formula & symmetry & case & method & remark & volume [Å³ per atom] \\
\hline
rhombohedral Ag$_2$LaNaCl$_6$ & #146 & pressure: 6 GPa & PET-MAD-S 1.6 (machine-learned potential) & doubtful: it relaxed to a cell whose proportions differ from the given one's by over 8% & 23 \\
rhombohedral SrAsH & #160 & +1.5% (0001) biaxial strain & r2SCAN+rVV10 & - & 22 \\